DFT results

Within DFT-r2SCAN, Mo4Ti3Li3Si4N16 (space group P3m1) is found to have a volume of 10.0 Å³/atom.

Ga3ZnHgAs3Se2 (space group P1) was studied in r²SCAN+rVV10, where its volume equals 23.6 Å³/atom.

Within r²SCAN+U+rVV10, MoYO3 (space group Pnma) is found to have a volume of 12.3 Å³/atom.

Zn2CdCl5 (space group C2/m) was studied in r²SCAN+rVV10, where its volume equals 24.3 Å³/atom.

Within r²SCAN+rVV10, AlLiK2As2 (space group P-4m2) is found to have a volume of 23.7 Å³/atom.

Within r²SCAN+rVV10, ordered Hg0.0625Zn0.9375 (space group P-6m2) is found to have a volume of 14.8 Å³/atom.

ThNTe (space group P4/nmm) was studied in DFT-r2SCAN, where its volume equals 23.8 Å³/atom.

Ta3Mg3N7 (space group R3) was studied in DFT-HSE06, where its volume equals 11.1 Å³/atom.